First-principles data

wurtzite Al0.67Sc0.33N(0001) sandwiched between short-circuited Zr-terminated ZrB2(0001) electrodes, 8 cation planes thick, ordered alloy with zigzag chains of the rarer cation, AlB2-type ZrB2 strained to fit the film, abrupt single-domain model, planes counted from the interface that the polarization points away from; r2SCAN+rVV10 (remark: not checked against measurements); out-of-plane polar cation-anion offset in cation plane 1: 0.67 Å; out-of-plane polar cation-anion offset in cation plane 2: 0.56 Å; out-of-plane polar cation-anion offset in cation plane 3: 0.54 Å; out-of-plane polar cation-anion offset in cation plane 4: 0.55 Å; out-of-plane polar cation-anion offset in cation plane 5: 0.55 Å; out-of-plane polar cation-anion offset in cation plane 6: 0.56 Å
shorted parallel-plate capacitor made of (0001)-oriented WZ AlN and (111)-oriented, titanium-terminated TiN electrodes, thickness: 8 cation planes, electrodes: TiN (B1) strained to the film, model: abrupt single-domain, plane numbering: along P; r2SCAN+rVV10 (remark: not checked against measurements); out-of-plane polar cation-anion offset in cation plane 1: 0.58 Å; out-of-plane polar cation-anion offset in cation plane 2: 0.59 Å; out-of-plane polar cation-anion offset in cation plane 3: 0.59 Å; out-of-plane polar cation-anion offset in cation plane 4: 0.59 Å; out-of-plane polar cation-anion offset in cation plane 5: 0.59 Å; out-of-plane polar cation-anion offset in cation plane 6: 0.59 Å
short-circuited metal-ferroelectric-metal capacitor of P4mm BaTiO3(001) with RuO2-terminated SrRuO3(001) as the metal, 17 cation planes thick, ending in BaO, cubic perovskite SrRuO3 strained to fit the film, abrupt single-domain model, with Pb in place of all the outermost cations at its top interface, polarized toward the top interface, planes counted from the interface that the polarization points away from; r2SCAN+rVV10 (remark: not checked against measurements); out-of-plane polar cation-anion offset in cation plane 1: 0.04 Å; out-of-plane polar cation-anion offset in cation plane 2: 0.08 Å; out-of-plane polar cation-anion offset in cation plane 3: 0.08 Å; out-of-plane polar cation-anion offset in cation plane 4: 0.09 Å; out-of-plane polar cation-anion offset in cation plane 5: 0.07 Å; out-of-plane polar cation-anion offset in cation plane 6: 0.09 Å
a shorted capacitor of wurtzite Al0.67Sc0.33N (0001) between Al(111) electrodes, 12 cation planes thick, ordered alloy with zigzag chains of the rarer cation, fcc Al strained to fit the film, abrupt single-domain model, planes counted from the interface that the polarization points away from; r2SCAN+rVV10 (remark: not checked against measurements; an electrode reconstructed); out-of-plane polar cation-anion offset in cation plane 1: 0.49 Å; out-of-plane polar cation-anion offset in cation plane 2: 0.51 Å; out-of-plane polar cation-anion offset in cation plane 3: 0.51 Å; out-of-plane polar cation-anion offset in cation plane 4: 0.51 Å; out-of-plane polar cation-anion offset in cation plane 5: 0.51 Å; out-of-plane polar cation-anion offset in cation plane 6: 0.51 Å